Crystal & Symmetry & Case & Functional & Remark & Result \\
\hline
RhZrMg & P4/nmm & (100) face, 6.5 Å film & PBEsol & - & N(E) within ~0.2 eV of E_F 0.673 states/eV per atom \\
AuZrGe2 & P4/nmm & (101) face, 14.4 Å film & PBEsol & doubtful & N(E) within ~0.2 eV of E_F 0.468 states/eV per atom \\
CsCl-type TlLa & Pm-3m & - & PBEsol & - & N(E) within ~0.2 eV of E_F 0.938 states/eV per atom; mean magnitude of the group velocity on the Fermi surface 2.670 10⁵ m/s \\
MoW2Ta & P4mm & - & HSE12s & - & N(E) within ~0.2 eV of E_F 0.334 states/eV per atom; mean magnitude of the group velocity on the Fermi surface 8.132 10⁵ m/s \\
CuFeSb & P4/nmm & (100) surface, 9.6 Å film & r2SCAN+rVV10 & - & N(E) within ~0.2 eV of E_F 0.365 states/eV per atom; DOS spin polarization near E_F -21.88 %; largest atomic spin magnetic moment 3.030 μ_B \\
Ru5GeSi4 & P4/mmm & - & HSE06 & - & N(E) within ~0.2 eV of E_F 0.076 states/eV per atom \\
Nb4B2SnS & P-6m2 & (11-20) face, 6.6 Å film & LDA & - & N(E) within ~0.2 eV of E_F 0.692 states/eV per atom \\
In3CuPt2La3 & P-62m & (10-10) face, 6.7 Å film & HISS & doubtful & N(E) within ~0.2 eV of E_F 0.469 states/eV per atom \\